At the PET-OMat-S (machine-learned potential) level, LaIrGe2 (Cmcm) shows a lowest optical-branch frequency at the BZ center (negative for an imaginary mode) of 38.52 cm^-1. According to DFT (r2SCAN), Ag3 Cu2 Sc6 Zn1 (I4mm) has a lowest optical-branch frequency at the BZ center (negative for an imaginary mode) of 27.07 cm^-1. At the PET-OMat-S (machine-learned potential) level, ordered Mg0.2Cd0.8S0.6Te0.4 (R3m) shows a lowest optical-branch frequency at the BZ center (negative for an imaginary mode) of 22.76 cm^-1. According to DFT (PBEsol), Al6 As5 Sb1 (R3) has a lowest optical-branch frequency at the BZ center (negative for an imaginary mode) of 61.34 cm^-1, a mean electronic dielectric constant ε∞ of 10.06 and a n∞ (orientational average) of 3.172. According to PET-MAD-S 1.6 (machine-learned potential), Ga1 Sn4 Sr2 Zn3 (P-4m2) has a lowest optical-branch frequency at the BZ center (negative for an imaginary mode) of 27.21 cm^-1. According to WC, Ag1 K5 O2 Se1 (P4/mmm) has a lowest optical-branch frequency at the BZ center (negative for an imaginary mode) of 64.27 cm^-1. According to DFT (r2SCAN), sodium monouranate (Pbam) ([010]–[100] shear strain: +1.5%) has a lowest optical-branch frequency at the BZ center (negative for an imaginary mode) of 57.84 cm^-1, a mean electronic dielectric constant ε∞ of 3.578 and a n∞ (orientational average) of 1.891. According to HISS, Mo3 Pd1 (Pm-3n) has a lowest optical-branch frequency at the BZ center (negative for an imaginary mode) of 99.36 cm^-1. According to DFT (PBEsol), Ag1 Cd2 Pt3 (P4/mmm) has a lowest optical-branch frequency at the BZ center (negative for an imaginary mode) of 57.31 cm^-1, a spectral reflectance at 589 nm of 57.02 %, an index of refraction at 589 nm of 2.630, an extinction coefficient κ (λ = 589 nm) of 3.362, an index of refraction at 193 nm of 1.431 and an extinction coefficient κ (λ = 193 nm) of 1.664. According to hybrid DFT (HSE06), Co3 Nb1 V2 (P4/mmm) (remark: doubtful: it relaxed to a cell whose proportions differ from the given one's by over 8%) has a lowest optical-branch frequency at the BZ center (negative for an imaginary mode) of 136.2 cm^-1. At the HISS level, Bi2 In2 La2 O1 (I4/mmm) shows a lowest optical-branch frequency at the BZ center (negative for an imaginary mode) of 43.73 cm^-1. At the SevenNet-0 (machine-learned potential) level, In3AlP2Bi2 (P1) shows a lowest optical-branch frequency at the BZ center (negative for an imaginary mode) of 23.05 cm^-1. At the SevenNet-0 (machine-learned potential) level, Se4 Sn3 Te2 Zn3 (C2/m) shows a lowest optical-branch frequency at the BZ center (negative for an imaginary mode) of -113.0 cm^-1. According to rVV10, ordered Hf0.25Zr0.5Ti0.25Te2 (P2/m) has a lowest optical-branch frequency at the BZ center (negative for an imaginary mode) of 24.41 cm^-1. At the PET-OMAD-S+D3(BJ) (machine-learned potential) level, ordered BaSrSi0.5Ge0.5S4 (Pm) shows a lowest optical-branch frequency at the BZ center (negative for an imaginary mode) of 24.34 cm^-1. At the DFT (PBEsol) level, C1 Mn2 Ru1 Zn1 (P4/mmm) (remark: not the ground state) shows a lowest optical-branch frequency at the BZ center (negative for an imaginary mode) of 81.54 cm^-1.